DFT results

α-CdUO4, +3% isotropic strain within the (0001) plane
functional: MACE-MPA-0+D3(BJ) (machine-learned potential)
E(ε) − E(0): 13.11 meV/atom
average in-plane stress (tensile positive): 5.293 GPa

BiSr2CsO5 in Immm, No. 71, cell parameters taken from RbSr2BiO5
functional: LMBJ
calculated minimum vertical band gap: 2.875 eV

TiV2Si2C5 in P3m1, No. 156, +0.5% isotropic strain within the (0001) plane
functional: PET-MAD-S 1.6 (machine-learned potential)
atomic volume: 11 Å³ per atom

Ga2Hf7O6 in C2/m, No. 12
functional: PBEsol
remark: doubtful: two programs disagree under PBEsol
ΔEf: -2.3 eV atom⁻¹

Sr2Ca2AsBiO in I4mm, No. 107, +1.5% isotropic strain within the (110) plane
functional: r2SCAN
atomic volume: 28 Å³ per atom

montroydite (HgO) in Pnma, -0.8% uniaxial strain along [010]
functional: optB88-vdW
calculated band gap: 1.0 eV
lab value: unstrained HgO (Pnma): band gap 2.2 eV

Ir3PuB2 in P6/mmm, No. 191
functional: r2SCAN
atomic volume: 13 Å³ per atom

ordered Cs1.5Na1.5As in P3m1, No. 156
functional: HSE06
atomic volume: 40 Å³ per atom

Ga5NAs2Sb2 in R3m
functional: PBEsol
atomic volume: 23 Å³ per atom

C2N2O6S2 in C2/c, No. 15, at p = 1.5 GPa
functional: PET-OMat-S+D3(BJ) (machine-learned potential)
lowest q = 0 optical phonon frequency ν_opt (minus sign if imaginary): 55.25 cm^-1

Ni2Y2O7 in Fd-3m, No. 227
functional: BEEF-vdW
bulk modulus: 176 GPa

wurtzite zinc sulfide
functional: HSE06
ΔEf: -0.9 eV atom⁻¹
lab value: ZnS (F-43m): formation enthalpy -205.98 kJ/mol (298 K, more stable of two crystalline forms)